Calculated properties

r2SCAN+rVV10 predicts that tetragonal (P42/nmc) HfO2 with Y on 12.5% of the cation sites and compensating vacancies on 3.12% of the O sites (clamped to the polar phase's (001) plane at +2% biaxial strain, in its own lowest orientation, one quasi-random Hf28Y4O62 cell) (remark: the tetragonal cell is distorted, and is tetragonal only on average) has a mean Born charge of yttrium of 3.88 e, a mean Born charge of hafnium of 5.08 e and a mean Born charge of oxygen of -2.54 e. r2SCAN-D4//ωB97X-D3(BJ) gives the complex of Ga(C2H5)3 with atomic fluorine that precedes the gas-phase abstraction yielding Ga(C2H4)(C2H5)2 and HF (multiplicity: doublet) (remark: not checked against measurements) an enthalpy change from the free reactants at 298 K of -336.6 kJ/mol. HSE gives a nearest-neighbor Sc(Si)–C(i) pair in 4H-SiC (Si(k) site, total magnetization 0 μ_B (q = +1) and 1 μ_B (q = 0)) (remark: such values missed their lab check) a 0 K emission peak width (FWHM) for capture of a CBM electron by the +1 charge state of 0.39 eV and an emission FWHM at 0 K for hole capture in charge state 0 of 0.45 eV. G0W0@ωB97X-D3(BJ)//ωB97X-D3(BJ) predicts that gaseous [GaH3]2 (name: gallium trihydride dimer) has a BE of occupied level 1 (levels counted from the highest, degeneracies grouped) of 11.3 eV. r2SCAN molecular dynamics gives the recoil ejection of SiH from the surface of hydrogen-terminated silicon (111) surface with one H on each topmost atom (kick 50° from the outward normal at a random open azimuth to the whole SiH group, which has 3 Si-Si bonds to the surface and whose Si lies 1.50 Å below the highest atom, 1.15 nm² cell at 0 K) (remark: this method missed its lab check on differences between elements' cohesive energies; it passes close to another atom; a weaker kick sends it skimming sideways, and might free it in the end) an energy threshold for recoil-induced ejection (E_thr) of 10.0 eV and a recoil-threshold to frozen-atom-removal energy ratio of 1.44. RPBE//rev-vdW-DF2 gives the surface reaction MoOCl4* → MoOCl3* + Cl* on silicon-terminated tetragonal MoSi2(112) precovered with 6.5 CH3/nm² (periodic surface cell of 1.24 square nanometres) (remark: the surface itself rearranges; the layer rearranges into a higher form than its reference, and a lower one may exist; an adsorbed state may be short-lived; the layer has a lower arrangement that the search missed; the barrier may be too high, as the path starts above the reactants' lowest state; may include a further rebuilding of the surface; the reactant is unbound in this method, so this means little) an Ea from the adsorbed reactant of 0.68 eV. r2SCAN on r2SCAN+rVV10 geometries predicts that a C atom (bonded to 2 F and C) of intact adsorbed hexafluorobutadiene on clean (10-10)-oriented AlN surface (surface coverage 1.08 nm⁻²) (remark: at best metastable, as a reacted form is lower) has a ground-state QTAIM charge of C of 1.37 e. RPBE on r2SCAN+rVV10 geometries gives a shorted capacitor of polar (Pca21) Hf0.5Zr0.5O2 (001) between W(110) electrodes (8 cation planes thick, ordered alloy, bcc W strained to fit the film, abrupt single-domain model, polarization counted from cubic fluorite, with Nb in place of the metal of the electrode's first plane at its top interface, at the top electrode) (remark: the same calculation in r2SCAN+rVV10 missed its lab check; includes any change in the interface's bonding) a ΔφBn on switching P from pointing toward the electrode to pointing away from it of -0.06 eV. r²SCAN gives cation-codoped polar orthorhombic Hf0.5Zr0.5O2 containing Mg (6.25% of cation sites) and Ta (12.5% of cation sites) (cell and ions relaxed to zero stress, single Hf13Zr13Ta4Mg2O64 SQS cell) (remark: not checked against measurements) a calculated VBM–CBM gap (counting any defect levels) of 3.98 eV. PBE0-D3(BJ) on r2SCAN+rVV10 geometries gives the reaction Al-O + HCl → Al-Cl + H-O of one molecule with one Al-O bond in amorphous phase of HfAl2O5 (mean of representative bonds, n = 3) (remark: the same calculation in r2SCAN+rVV10 missed its lab check on reaction energies; a learned potential made the glass; the search is unsure in glasses with a metal; many such bonds gave no path; at some sites the attacked bond doesn't fully break; at some sites it includes a lasting rearrangement of the glass) an E(product) − E(empty glass) − E(free molecule) of 1.72 eV. r2SCAN on HSE06 geometries gives a nearest-neighbor B(C)–O(C) pair in diamond (C) (charge 0, spin 1/2, about Cs symmetry, nucleus: C with 4 C at 1.53 to 1.55 Å, 2.33 Å from the atom with the most spin) a spin density integrated over the atom's Voronoi cell of 0.037 electrons. optB88-vdW//rev-vdW-DF2 predicts that the dissociation of adsorbed Al(CH3)2Cl into adsorbed Al(CH3)2 and Cl on Al/Ir-terminated IrAl(110) at a preadsorbed Ir coverage of 15.6 nm⁻² (periodic surface cell of 1.02 square nanometres) (remark: the same calculation in rev-vdW-DF2 missed its lab check on clean surfaces' barriers; a bond is so stretched that an adsorbate may be little more than its pieces; an adsorbed state may be short-lived; it may split as it lands; the barrier may be far too high, as the path may not begin at the reactant's lowest pose) has an Ea from the adsorbed reactant of 0.33 eV. r²SCAN gives planar-constrained hexagonal h-AlN with 12.5% of the cations replaced by Li and 12.5% by P (cell and ions relaxed to zero stress, single Al36Li6P6N48 SQS cell) (remark: not checked against measurements) an a of 3.290 Å and a cell parameter c of 4.110 Å. harmonic transition-state theory on optB88-vdW//rev-vdW-DF2 predicts that Ir(CH2CHCH2)(CO)3* dissociation into Ir(CH2CHCH2)(CO)2* and CO* on Ir(211) with 7.7 preadsorbed NH per nm² (periodic surface cell of 1.82 square nanometres) (remark: the same calculation in rev-vdW-DF2 missed its lab check on clean surfaces' barriers; may be too fast, as any rise to the separated fragments isn't counted) has a log10 of the reactive uptake coefficient at 300 °C, excluding site blocking by the layer of 0.0. r²SCAN predicts that an In atom (neighbours O at 2.08, 2.13, 2.22, 2.26, 2.27 and 2.58 Å; nearest metal In at 3.17 Å; 2.59 Å from the defect) at interstitial H (charge +1; as a hydroxyl; nearest metals Ga at 2.4 Å, Zn at 2.4 Å, Zn at 2.6 Å, In at 2.6 Å and In at 2.7 Å) in amorphous 3:2:1 indium-gallium-zinc oxide (remark: not checked against measurements; a learned potential made the glass; without the cell's charged background, about 0.2 eV higher per unit of positive charge; with the core hole its sign may differ) has an initial-state In 1s core-level binding energy shift relative to the In average in the defect-free film of 0.40 eV and an initial-state In 1s core-level binding energy shift relative to the same atom in the defect-free structure of 0.41 eV. PW6B95-D3(BJ)//ωB97X-D3(BJ) gives the protonolysis reaction Ti(CH3O)3Cl(g) + CH3OH(g) → Ti(CH3O)4(g) + HCl(g) (remark: the same calculation in ωB97M-V missed its lab check on transition metals' reaction enthalpies) an enthalpy of reaction at 298 K of 34.2 kJ/mol.